Crystal; Case; Method; Remark; Result
Si-Si bond cleavage in SiH₂(SiH₃)-SiH₃ (a cluster model of silicon) by NH₂O⁻ in aqueous solution; plus 3 explicit H2O, etchant conc. 1 M, proceeding associatively on a path other than the lowest found; DLPNO-CCSD(T)/CBS//B3LYP-D4 plus ωB97M-V/SMD solvation; this method missed its lab check; largest free energy barrier at 25 °C measured from the reactants or any preceding minimum 81.0 kJ/mol
Si nitride Si-N scission by H₃PO₄ (Si(NHSiH₃)₂(NH₂)-NH₂ cluster, aqueous phase); 3 additional explicit H₂O, etchant at 1 mol L⁻¹, associative reaction path; ωB97M-V/C-PCM//B3LYP-D4; "this method missed its lab check; ωB97M-V's Si-N barriers are far below those from measured etch rates"; "largest free energy barrier at 25 °C measured from the reactants or any preceding minimum 25.4 kJ/mol; log10 of the Eyring rate constant per bond (s⁻¹) at 25 °C and 1 M etchant 8.3"
Ge–Si bond cleavage in Ge(SiH₃)₂(OH)-SiH₃ (a cluster model of SiGe) by HF₂⁻ in aqueous solution; 3 additional explicit water molecules, 1 M etchant, direct pathway without adduct formation; ωB97M-V/SMD//B3LYP-D4; "this method missed its lab check; a structure keeps a stray imaginary mode; ωB97M-V's barriers for Ge and SiGe are far above those from measured etch rates"; "largest free energy barrier at 25 °C measured from the reactants or any preceding minimum 147.4 kJ/mol; log10 of the Eyring rate constant per bond (s⁻¹) at 25 °C and 1 M etchant -13.0; dilute-limit log k at 25 °C (k = second-order Eyring rate constant per bond in M⁻¹ s⁻¹) -13.0"
Si–N bond cleavage in the silicon nitride cluster model Si(NHSiH₃)₂F-NHSiH₃ by HF with H₃PO₄ in aqueous solution; with 3 extra water molecules treated explicitly, 1 mol L⁻¹ preassembled etchant, via an associative pathway; ωB97M-V/SMD//B3LYP-D4; "this method missed its lab check; ωB97M-V's Si-N barriers are far below those from measured etch rates"; "Gibbs free energy barrier at 25 °C (largest rise from the reactants or any preceding minimum, including off-path minima) 73.6 kJ/mol; log10(k_Eyring/s⁻¹) per bond at 25 °C with 1 mol/L pre-associated etchant -0.1"